Within DFT (PBE), MnS (manganese(II) sulfide) [P6₃/mmc, No. 194] (remark: not the ground state) is found to have a density of states at the Fermi level of 0.626 states/eV per atom, a mean Fermi velocity of 3.586 10⁵ m/s, a spin polarisation near the Fermi level of 28.59 % and a largest spin moment on one atom of 3.870 μB. When MnS (α, Fm-3m) is measured, the ordered moment is 5 μB (for Mn, low temperature, neutron diffraction). As₂Co₂La [I4/mmm, No. 139] ((001) plane strained biaxially by +1.5%) was studied in DFT-LDA, where its density of states at the Fermi level equals 0.579 states/eV per atom, its spin polarisation near the Fermi level equals -14.81 %, its largest spin moment on one atom equals 0.728 μB and its mean in-plane stress, positive in tension equals 2.846 GPa. Within PBE+D3(BJ), Ag₃Mg [P6₃/mmc, No. 194] (using the MgCd₃ cell parameters) is found to have a density of states at the Fermi level of 0.261 states/eV per atom. Within DFT (PBEsol), Ga₄LaPt₄Y [P4mm, No. 99] ((001) plane strained biaxially by +2%) (remark: doubtful) is found to have a density of states at the Fermi level of 0.668 states/eV per atom and an energy relative to the unstrained cell of 3.666 meV/atom. Within PW91, RuSi₂ [Fm3̄m, No. 225] (using the CoSi₂ cell parameters) is found to have a density of states at the Fermi level of 0.703 states/eV per atom. Within RPBE, CoPt₃Sn₄ [R3m, No. 160] is found to have a density of states at the Fermi level of 0.503 states/eV per atom. Within DFT (PBE), SnGe [P63/mmc] is found to have a density of states at the Fermi level of 0.529 states/eV per atom. Within SCAN, Ge₂NiPt [Pmn2₁, No. 31] is found to have a density of states at the Fermi level of 0.307 states/eV per atom.